At the rVV10 level, C5RuSe5 (C2/c, monoclinic) shows an electron effective mass of 2.92 m_e.

At the rSCAN level, La4GeZrO10 (Amm2) shows an electron effective mass of 0.65 m_e.

At the mTASK level, Bi4As2Te3 (P-3m1, trigonal) shows an electron effective mass of 0.13 m_e.

According to r2SCAN meta-GGA, Mg2Pb3S3Se2 (Imm2) has an electron effective mass of 0.30 m_e.

At the r2SCAN meta-GGA level, Sr2OTe (P4/nmm, tetragonal) (at a pressure of 4 GPa) shows an electron effective mass of 0.34 m_e.

At the r2SCAN+D3(BJ) level, C10H6Tl2F4N4 (C2/m, monoclinic) shows an electron effective mass of 2.14 m_e.

According to r2SCAN+D3(BJ), SiCl2F3I (Cmce, orthorhombic) (at a pressure of 0.5 GPa) has an electron effective mass of 1.65 m_e.

According to DFT-LDA, ordered Li3As0.5Sb0.5 (P-6m2, hexagonal) has an electron effective mass of 0.27 m_e.